Si₂H₆* → SiH₃SiH₂* + H* on CsCl-type RuSi(110), Ru/Si termination, 6.2 CO per nm² precoverage (0.97 nm² of surface per periodic cell) was studied in optB88-vdW//rev-vdW-DF2 (remark: the same calculation in rev-vdW-DF2 missed its lab check on clean surfaces' barriers; the saddle has no imaginary mode on a rigid slab; the top lies below the separated reactants or products), where its reverse reaction barrier with respect to separately adsorbed products equals 0.81 eV.